DFT results

At the r2SCAN+rVV10//rev-vdW-DF2 level, the bond scission of adsorbed CH3N(CH2)CH3 that gives CH3N(CH)CH3* and H* on rhodium (111) (remark: the same calculation in rev-vdW-DF2 missed its lab check; the slab's lower magnetic state isn't used) shows a barrier height from the adsorbed reactant to the transition state of 0.36 eV.
According to harmonic transition-state theory on RPBE//rev-vdW-DF2, the reaction AlCpI2* → AlI2* + (Cp)* on Al/Rh-terminated RhAl(110) (remark: close to its periodic image, so may depend on the cell's size; the barrier may be far too high, as the path may not begin at the reactant's lowest pose; only an estimate, as no saddle converged) has a lg(k_fwd/s⁻¹) at 200 °C of 3.1, a lg(k_fwd/s⁻¹) at 300 °C of 5.1, a lg(k_fwd/s⁻¹) at 400 °C of 6.6 and a log10 of the reactive sticking probability at 300 °C of -5.8.